CsY3In2Se6 (P-1) by r²SCAN+rVV10 -> Eb (hydrogenic acceptor) 79.6 meV, effective Bohr radius of a hydrogenic acceptor 6.7 Å, effective static dielectric constant seen by a point charge 13.7
rhombohedral K3NaGe4O6 (R3, rhombohedral) by r²SCAN -> Eb (hydrogenic acceptor) 62.4 meV, effective Bohr radius of a hydrogenic acceptor 11.9 Å, effective static dielectric constant seen by a point charge 9.8
tetragonal HfGe2N4 (P4122, tetragonal) by r²SCAN -> Eb (hydrogenic acceptor) 19.1 meV, effective Bohr radius of a hydrogenic acceptor 10.9 Å, shallow-donor binding energy in the hydrogenic effective-mass approximation 3.6 meV, hydrogenic donor radius 61.1 Å, effective static dielectric constant seen by a point charge 32.7
orthorhombic rubidium germanium trichloride (Pna21, orthorhombic) by r²SCAN+rVV10 -> Eb (hydrogenic acceptor) 145.58 meV, effective Bohr radius of a hydrogenic acceptor 7.0 Å, shallow-donor binding energy in the hydrogenic effective-mass approximation 228.78 meV, hydrogenic donor radius 4.5 Å, effective static dielectric constant seen by a point charge 7.8
orthorhombic YCuSe2 (Pnma, orthorhombic) by r²SCAN -> Eb (hydrogenic acceptor) 49.3 meV, effective Bohr radius of a hydrogenic acceptor 9.6 Å, effective static dielectric constant seen by a point charge 15.2
rhombohedral ScIn3S6 (R3, rhombohedral) by PBEsol -> Eb (hydrogenic acceptor) 34.87 meV, effective Bohr radius of a hydrogenic acceptor 9.6 Å, effective static dielectric constant seen by a point charge 21.3
monoclinic gallium antimonate (P21/c, monoclinic) by r²SCAN -> Eb (hydrogenic acceptor) 225.24 meV, effective Bohr radius of a hydrogenic acceptor 2.8 Å, shallow-donor binding energy in the hydrogenic effective-mass approximation 28.58 meV, hydrogenic donor radius 20.4 Å, effective static dielectric constant seen by a point charge 12.3
monoclinic KTlLa2Se4 (P2/m, monoclinic) by r²SCAN+rVV10 -> Eb (hydrogenic acceptor) 29.2 meV, effective Bohr radius of a hydrogenic acceptor 15.5 Å, effective static dielectric constant seen by a point charge 16.1